Calculated properties

Calculations on AgCuCoSn (space group Pmmm) (+4.5% shear deformation between [010] and [100]) with DFT-PBEsol yield a DOS near EF (about ±0.2 eV) of 0.641 states/eV per atom, an average band velocity magnitude at EF of 3.642 10⁵ m/s, an elastic strain energy of 8.438 meV per atom and a shear stress component of 4.186 GPa. With DFT-PBEsol, we obtain for Ba2SbGeAs (space group P21/m) (remark: doubtful) a DOS near EF (about ±0.2 eV) of 0.141 states/eV per atom. Calculations on Ta4IrCu3 (space group Pmmm) (+0.75% uniaxial strain parallel to [010]) with optB86b-vdW yield a DOS near EF (about ±0.2 eV) of 0.751 states/eV per atom. Calculations on Cu3Ni2AgIn2 (space group R3m) with r2SCAN+rVV10 yield a DOS near EF (about ±0.2 eV) of 0.416 states/eV per atom.